Simulation summary

According to HSE06, Mg₂ZnO₃ (space group Cmc2₁) has a calculated band gap of 4.17 eV.